Simulation summary

| Crystal | Space group | Theory | Remark | Mixing energy relative to NiY2SiO6 and NiSc2SiO6 in the R-3 structure [meV atom⁻¹] |
|---|---|---|---|---|
| Ni1 O6 Sc1 Si1 Y1 | R3, #146 | SCAN | doubtful: it includes the strain energy of another functional's geometry | 6.303 |